Simulation summary

P21/m V2O5(001) on top of Pnma MoO3(100) by r2SCAN+rVV10 → W_sep 0.158 J/m^2, minimum interfacial distance 2.57 Å, interface dipole (ID) -0.0423 eV
Fm-3m ZrC(100) on F-43m ZnSe(110) by r2SCAN+rVV10 (remark: this method failed a lab check: work of separation) → W_sep 0.768 J/m^2
Im-3m Mo(100) on top of Pnma NiSi(111), lattice match 4 by r2SCAN+rVV10 → W_sep 4.73 J/m^2, minimum interfacial distance 2.30 Å, contact potential difference (CPD) -0.421 eV
Fm-3m PbTe(100) on top of P213 RuSi(100) by r2SCAN+rVV10 → W_sep 1.55 J/m^2, minimum interfacial distance 2.67 Å, interface dipole (ID) -0.159 eV
Fm-3m CsF(100) on top of F-43m InAs(110), lattice match 2 by r2SCAN+rVV10 → W_sep 0.334 J/m^2, minimum interfacial distance 2.17 Å, interface dipole (ID) -2.35 eV
C2/m Ga2O3(100) on top of Pbam Bi2Al4O9(010) by r2SCAN+rVV10 → W_sep 0.377 J/m^2, minimum interfacial distance 2.07 Å, interface dipole (ID) 0.941 eV
P42/mnm TaO2(100) on top of F-43m ZnS(111)A, lattice match 2 by r2SCAN+rVV10 (remark: this method failed a lab check: work of separation) → W_sep 1.52 J/m^2
Fm-3m LiCl(100) on top of Fm-3m MnS(100) by r2SCAN+rVV10 → W_sep 0.745 J/m^2, minimum interfacial distance 2.55 Å, interface dipole (ID) -0.605 eV
P63/mmc Ti3Al(0001) on top of Pmc21 ScAlN2(100) [wurtzite (11-20)] by r2SCAN+rVV10 (remark: this method failed a lab check: work of separation) → W_sep 3.30 J/m^2
Fm-3m LiI(111) on top of P63/mmc MoS2(0001) by r2SCAN+rVV10 → W_sep 0.303 J/m^2, minimum interfacial distance 2.67 Å, interface dipole (ID) 0.123 eV
Ia-3 Lu2O3(110) on top of P42/nmc HfO2(100) by r2SCAN+rVV10 → W_sep 3.35 J/m^2, minimum interfacial distance 2.07 Å, interface dipole (ID) -0.856 eV
Pm-3m BaSnO3(100) on F-43m CdS(100), fit 2 by r2SCAN+rVV10 → W_sep 1.33 J/m^2, minimum interfacial distance 2.32 Å, interface dipole (ID) -0.282 eV